At the PBEsol+DMFT level, CrWSi$_4$C$_6$ [P3m1] (+2.4% (0001) biaxial strain) shows a maximum long-time d-shell magnetic moment in the paramagnetic phase of 1.797 μ_B and a max. d-shell μ$_{inst}$ of 2.432 μ_B.

At the vdW-DF2 level, Mg$_6$S$_5$Se [C2/m] shows a Hill-averaged shear modulus G$_H$ of 46.47 GPa, a polycrystalline Young's modulus (Hill) of 113.0 GPa, a Poisson's ratio from the Hill-averaged bulk and shear moduli of 0.216, a longitudinal wave velocity of the polycrystalline aggregate of 6.773 km s⁻¹ and a transverse sound velocity v$_t$ of the polycrystalline aggregate of 4.078 km s⁻¹.

According to r2SCAN, Zn$_4$SeTe$_2$S [Cm] (uniaxially strained by +1.6% along [001]) has a volume of 24.9 Å3/atom.

At the MVS level, VMgF$_6$ [P4/mmm] (P4/mmm site ordering, fraction of unlike pairs = 67%) shows a maximum local spin moment of 0.984 μ_B.

At the vdW-DF3-opt1 level, Bi$_4$ScSe$_7$ [P$\bar{3}$m1] shows an electronic density of states near the Fermi level (within about 0.4 eV) of 0.488 states/eV per atom.

According to MACE-MPA-0 (machine-learned potential), Ir$_4$BSi [C2/m] has a lowest zone-centre optic mode frequency (negative when imaginary) of -261.9 cm-1.

According to PET-MAD-S 1.6 (machine-learned potential), LaRu2GeSi [I4mm] has a volume of 18.4 Å3/atom.

At the LDA level, LiIrS2 [P-3m1] (remark: doubtful) shows a static dielectric constant κ of 16.8.

At the PBEsol level, Ir$_3$FeHf$_2$ [Cmmm] shows a longest Ir bond length in the first coordination shell of 2.948 angstrom.

At the rVV10 level, C10H4Cl5NO2S [P-1] (remark: doubtful) shows a conduction-band effective mass of 5.03 m_e.

According to r2SCAN+rVV10, ZrSSe [P6$_3$mc] has a directionally averaged hole effective mass (harmonic mean) of 0.358 m_e, a Hill-averaged shear modulus G$_H$ of 21.11 GPa, a polycrystalline Young's modulus (Hill) of 52.74 GPa, an elastic stiffness constant C$_{11}$ of 126.9 GPa and an elastic stiffness constant C$_{12}$ of 27.46 GPa.

According to SevenNet-0 (machine-learned potential), Mo$_6$Ta$_5$Nb [Immm] (sheared by +3.6% between the [001] and [010] axes) has an energy difference ΔE with respect to the unstrained lattice of 2.654 meV/atom and a shear component of the stress tensor of 1.416 GPa.

According to rVV10, C$_{20}$H$_{16}$Br$_2$ [P$\bar{1}$] (-1.5% (001) biaxial strain) has an energy difference ΔE with respect to the unstrained lattice of 0.345 meV/atom and an avg. in-plane stress (+ = tension) of -0.382 GPa.

According to bond-order (force field), ZnCdTe$_2$ [R3m] (-3% biaxial (0001) strain at constant perpendicular cell length) has a lowest zone-centre optic mode frequency (negative when imaginary) of 61.20 cm-1.

At the PBEsol level, Cs$_2$SiAsP [Ima2] shows an E$_f$ of -0.50 eV/atom.

According to M08-HX, Sn$_2$TeSe$_6$ [P$\bar{3}$1m] has a theoretical E$_{gap}$ of 2.67 eV.